Calculated properties

crystal	space group	system	theory	remark	result
Au₂Sb	P6₃/mmc	(11-20) facet, 10.4 Å film	DFT (PBEsol)	-	WF 4.78 eV
Pd₅PtCu₄	P2/m	-	DFT (r2SCAN)	doubtful: it includes the strain energy of another functional's geometry	ΔE_mix vs. R-3m Pt₃Cu₂ and R-3m Pd₃Cu₂ -1.694 meV atom⁻¹
PbSnSe₂	-	neutral Se on the Pb site (Se_Pb) in a sheet, 36-atom cell	r²SCAN+rVV10	-	vertical distance between the top and bottom atoms 6.782 Å; average nearest-neighbor outward relaxation at the defect site 0.416 Å; largest host-atom relaxation distance 0.430 Å
ScTi2Co3	P4/mmm	-	DFT (PBEsol)	-	electronic DOS in a window of about ±0.2 eV centered on the Fermi energy 0.936 states/eV per atom; spin polarization near the Fermi level 5.43 %; modulus of rigidity (Hill average) 50.87 GPa; Hill Young's modulus EH 136.7 GPa; elastic constant C11 200.7 GPa; elastic constant C12 83.46 GPa